When an additional N atom in a-Ru80P20 (mean value for the set of cells) is calculated with r2SCAN on a learned potential's geometries (remark: a learned potential made the glass), the mean hop length along the easiest endless path is 1.3 Å.